low-density a-InGaZnO4 (ρ = 5.53 g/cm³), O atom (bonded to 1 In, 1 Ga and 1 Zn; 3.79 Å from the defect) at an O vacancy (charge 0; the missing O was bonded to 1 In, 1 Ga and 1 Zn; nearest metals Zn at 2.2 Å, In at 2.2 Å, Ga at 2.6 Å, Zn at 3.2 Å and Zn at 3.3 Å) / HSE06 on r2SCAN geometries (remark: such values missed their lab check; a learned potential made the glass; it may ionize in a larger cell; the sign means little, as η is near 1) / oxygen-17 quadrupolar coupling C_Q -4.89 MHz
amorphous In-Zn oxide (In:Zn = 1:3), O atom (bonded to 1 In and 3 Zn at 1.96 to 2.23 Å), defect-free, quenched sample 4 / LAK on r2SCAN geometries (remark: such values missed their lab check; a learned potential made the glass) / oxygen-17 quadrupolar coupling C_Q -1.70 MHz
amorphous In-Ga-Zn-O (In:Ga:Zn = 2:1:3), O atom (bonded to 2 In and 2 Zn at 2.04 to 2.15 Å), defect-free, quenched sample 2 / LAK on r2SCAN geometries (remark: such values missed their lab check; a learned potential made the glass) / oxygen-17 quadrupolar coupling C_Q -2.53 MHz
amorphous In-Ga-Zn-O (In:Ga:Zn = 1:2:1), O atom (bonded to 2 Ga and 1 Zn; 2.84 Å from the defect) at an O vacancy (charge 0; the missing O was bonded to 1 In, 2 Ga and 1 Zn; nearest metals In at 1.4 Å, Ga at 1.8 Å, Zn at 2.5 Å, Ga at 2.5 Å and Ga at 3.5 Å) / DFT (r2SCAN) (remark: such values missed their lab check; a learned potential made the glass) / oxygen-17 quadrupolar coupling C_Q 5.29 MHz / asymmetry parameter of the nuclear quadrupole interaction 0.44
a-InGaO (In:Ga = 1:5), O atom (bonded to 1 In and 2 Ga; 2.87 Å from the defect) at an O vacancy (charge +2; the missing O was bonded to 3 Ga; nearest metals Ga at 1.7 Å, Ga at 2.1 Å, Ga at 2.2 Å, Ga at 2.4 Å and Ga at 3.2 Å) / HSE06 on r2SCAN geometries (remark: such values missed their lab check; a learned potential made the glass) / oxygen-17 quadrupolar coupling C_Q 5.97 MHz
amorphous In-Ga-Zn-O (In:Ga:Zn = 1:1:4), O atom (bonded to 1 In and 3 Zn; 3.64 Å from the defect) at interstitial H (charge +1; as a hydroxyl; nearest metals Zn at 2.3 Å, Ga at 2.4 Å, Ga at 2.7 Å, Zn at 2.8 Å and Zn at 3.2 Å) / DFT (r2SCAN) (remark: such values missed their lab check; a learned potential made the glass; includes a lasting rearrangement of the glass) / oxygen-17 quadrupolar coupling C_Q 2.20 MHz / asymmetry parameter of the nuclear quadrupole interaction 0.23
a-InGaO (In:Ga = 1:1), O atom (bonded to 3 In and 1 Ga; 3.26 Å from the defect) at interstitial H (charge -1; as H on metal; nearest metals Ga at 1.6 Å, In at 1.9 Å, Ga at 2.7 Å, In at 2.9 Å and Ga at 3.0 Å) / DFT (r2SCAN) (remark: such values missed their lab check; a learned potential made the glass; usually not the lowest form at this charge; the sign means little, as η is near 1) / oxygen-17 quadrupolar coupling C_Q -2.55 MHz / asymmetry parameter of the nuclear quadrupole interaction 0.95
amorphous In-Ga-Zn-O (In:Ga:Zn = 2:1:2), O atom (bonded to 2 In and 2 Zn at 1.94 to 2.45 Å), defect-free, quenched sample 1 / DFT (r2SCAN) (remark: such values missed their lab check; a learned potential made the glass; the sign means little, as η is near 1) / oxygen-17 quadrupolar coupling C_Q -0.79 MHz / asymmetry parameter of the nuclear quadrupole interaction 0.98
amorphous In-Ga-Zn-O (In:Ga:Zn = 5:1:6), O atom (bonded to 4 Zn; 3.38 Å from the defect) at an O vacancy holding one H (charge +1; as H on metal; the missing O was bonded to 2 In and 2 Zn; nearest metals Zn at 2.0 Å, In at 2.3 Å, Zn at 2.4 Å, In at 2.5 Å and Zn at 2.9 Å) / DFT (r2SCAN) (remark: such values missed their lab check; a learned potential made the glass) / oxygen-17 quadrupolar coupling C_Q -3.43 MHz / asymmetry parameter of the nuclear quadrupole interaction 0.57
amorphous In-Ga-Zn-O (In:Ga:Zn = 1:1:2), O atom (bonded to 1 Ga and 2 Zn at 1.85 to 2.03 Å), defect-free, quenched sample 2 / r2SCAN with semicore states (remark: such values missed their lab check; a learned potential made the glass) / oxygen-17 quadrupolar coupling C_Q -3.40 MHz
amorphous In-Ga oxide (In:Ga = 3:1), O atom (bonded to 4 In at 2.13 to 2.53 Å), defect-free, quenched sample 1 / DFT (r2SCAN) (remark: such values missed their lab check; a learned potential made the glass) / oxygen-17 quadrupolar coupling C_Q 2.51 MHz / asymmetry parameter of the nuclear quadrupole interaction 0.80
a-GaZnO (Ga:Zn = 1:5), O atom (bonded to 1 Ga and 2 Zn at 1.83 to 1.94 Å), defect-free, quenched sample 1 / LAK on r2SCAN geometries (remark: such values missed their lab check; a learned potential made the glass) / oxygen-17 quadrupolar coupling C_Q 4.88 MHz